Calculated properties

* Pb2CGe (R3m): PBEsol electronic density of states near the Fermi level (within about 0.2 eV) 0.263 states/eV per atom, mean Fermi speed 5.626 10⁵ m/s
* RuMnP2 (Pmn21): PBEsol electronic density of states near the Fermi level (within about 0.2 eV) 0.573 states/eV per atom